DFT results

r2SCAN+D3(BJ) gives Cs2Rb2TeSe [Imma, #74] (remark: doubtful: it includes the strain energy of another functional's geometry) an energy of mixing from CsRbTe and CsRbSe in the P4/nmm structure of 5.501 meV/atom.